Simulation summary

When the reaction [CHO2]* + Ru(EtCp)2 → EtCp* + [CHO2]Ru(EtCp) (Ru(EtCp)2 = bis(ethylcyclopentadienyl)ruthenium) at a full inhibitor layer of HCOOH (bound by HCOOH + OH* → CHO2* + H2O; 1.4 per nm²) on methylated a-SiO₂ representing SiOCH, with surface densities of 2.8 nm⁻² for Si-CH₃ and 1.4 nm⁻² for OH (1.45 nm² periodic slab, gas held at 10 Pa) is calculated with transition-state theory on HSE06-D3(BJ)//r²SCAN+rVV10 (remark: not checked against measurements; from a constrained structure, not a true saddle; one patch of a glass that a learned potential made; the slab may have a lower form; with estimated vibrations), the log10 of the net rate per site in s⁻¹ at 150 °C, ignoring competing reactions is -35.8, the log10 of the net rate per site in s⁻¹ at 250 °C, ignoring competing reactions is -29.2 and the log10 of the net rate per site in s⁻¹ at 350 °C, ignoring competing reactions is -24.6.
We ran transition-state theory on rev-vdW-DF2//r²SCAN+rVV10 on the reaction RuO4 → RuO4* (in which the surface's Si-N bond parts) at a full inhibitor layer of benzenethiol (bound by PhSH + NH2* → C6H5S* + NH3; 3.4 per nm²), less one molecule per cell, on a-Si₃N₄ slab terminated by NH₂ (4.3 nm⁻²) and NH (4.3 nm⁻²) (1.16 nm² periodic slab, gas held at 10 Pa) (remark: not checked against measurements; a higher saddle may lie on the way; from a constrained structure, not a true saddle; its edge-sharing tetrahedra may be unusually reactive; one patch of a glass that a learned potential made; other bonds change too; the product can fall back, so it assumes a further step that takes 1 s; the slab has a lower form; with estimated vibrations) and found that its log10 of the net rate per site in s⁻¹ at 150 °C, ignoring competing reactions is -27.0, its log10 of the net rate per site in s⁻¹ at 250 °C, ignoring competing reactions is -21.9 and its log10 of the net rate per site in s⁻¹ at 350 °C, ignoring competing reactions is -20.1.
When the reaction Hf(NMe2)4 → Hf(NMe2)3* + NMe2* (Hf(NMe2)4 = tetrakis(dimethylamido)hafnium) at a full inhibitor layer of 1-hexyne (bound by BuCCH → C6H9* + ½ H2; 5.4 per nm²), less one molecule per cell, on pristine W(110) (1.48 nm² periodic slab, gas held at 10 Pa) is calculated with transition-state theory on rev-vdW-DF2//r²SCAN+rVV10 (remark: not checked against measurements; from a constrained structure, not a true saddle; the final products' energy is unknown; with estimated vibrations), the log10 of the net rate per site in s⁻¹ at 150 °C, ignoring competing reactions is -58.1, the log10 of the net rate per site in s⁻¹ at 250 °C, ignoring competing reactions is -48.3 and the log10 of the net rate per site in s⁻¹ at 350 °C, ignoring competing reactions is -41.7.
We ran transition-state theory on optB88-vdW//r²SCAN+rVV10 on the reaction AlMe3 → AlMe2* + Me* (AlMe3 = trimethylaluminium) at a full inhibitor layer of aniline (bound by aniline → C6H6N* + ½ H2; 1.9 per nm²) on pristine Ru(0001) (1.57 nm² periodic slab, gas held at 10 Pa) (remark: not checked against measurements; the product can fall back, so it assumes a further step that takes 1 s; with estimated vibrations) and found that its log10 of the net rate per site in s⁻¹ at 150 °C, ignoring competing reactions is 2.2, its log10 of the net rate per site in s⁻¹ at 250 °C, ignoring competing reactions is -1.0 and its log10 of the net rate per site in s⁻¹ at 350 °C, ignoring competing reactions is -3.1.